First-principles data

| Formula | Functional | Remark | Energy barrier for migration along [001] of the pair formed by Si on a Mo site and a Mo vacancy [eV] | Energy barrier for migration along [1-50] of the pair formed by Si on a Mo site and a Mo vacancy [eV] | Em of the Si interstitial/interstitialcy along [001] [eV] |
|---|---|---|---|---|---|
| Si diffusion along the Σ13 (510)[001] symmetric tilt grain boundary in bcc Mo | PBEsol | the same calculation in r2SCAN missed its lab check | 1.88 | 3.52 | 2.41 |